First-principles data

orthorhombic MgPd2Si [Pnma] was studied in r2SCAN, where its density equals 7.05 g/cm³, its energy above competing phases equals 15 meV/atom, its cohesive energy equals 4.32 eV/atom and its states at Fermi level equals 0.37 per eV per atom. monoclinic CrSbSe4 [C2/m] was studied in r2SCAN+rVV10, where its density equals 5.67 g/cm³, its energy above competing phases equals 18 meV/atom, its cohesive energy equals 3.36 eV/atom and its states at Fermi level equals 0.19 per eV per atom. rhombohedral K2Mn3I8 [R-3m] was studied in r2SCAN+U+rVV10, where its density equals 4.14 g/cm³ and its energy above competing phases equals 38 meV/atom. Within r2SCAN+U, triclinic Sr2MoO5 [P1] is found to have a density of 4.44 g/cm³ and an energy above competing phases of 70 meV/atom. Within r2SCAN, HfNF [P21/c] is found to have a density of 9.49 g/cm³, an energy above competing phases of -56 meV/atom and a cohesive energy of 6.89 eV/atom. triclinic Zn16RhSi15O48 [P1] was studied in r2SCAN, where its density equals 4.40 g/cm³, its energy above competing phases equals 66 meV/atom and its cohesive energy equals 5.29 eV/atom. monoclinic TiFe15P64 [C2] was studied in r2SCAN, where its density equals 4.16 g/cm³, its energy above competing phases equals 53 meV/atom and its cohesive energy equals 3.95 eV/atom. Within r2SCAN+U, NaV2O4 [C2/c] is found to have a density of 3.77 g/cm³ and an energy above competing phases of 37 meV/atom.